crystal	case	functional	remark	energy change from the stoichiometric interface (relative to N2 at 0 K, uncorrected) [eV per N added]
wurtzite-type Al0.67Sc0.33N(0001) capacitor with Ti-terminated TiN(111) electrodes at zero bias	8 cation planes thick, ordered alloy with zigzag chains of the rarer cation, rock-salt TiN strained to fit the film, abrupt single-domain model, with 2/3 N added for each outermost cation at its top interface, polarized toward the top interface	RPBE on r2SCAN+rVV10 geometries	not checked against measurements; the electrode is strained by up to 5.6%; includes any change in the interface's reconstruction	-1.98